DFT results

We ran PBE on CPbSnTa in Pmm2, no. 25 (10 GPa) and found that its lattice constant a is 3.082 Å, its lattice constant b is 3.147 Å, its lattice constant c is 7.842 Å, its density is 11.33 g/cm³, its mean distance to the nearest neighbour is 2.323 Å and its mean distance from the Pb site to its 2 nearest neighbours is 2.228 Å.

We ran PBE on CuSi2Zr in P4/nmm, no. 129 ((001) biaxial strain, ε = -1%) and found that its volume is 15.5 Å³/atom.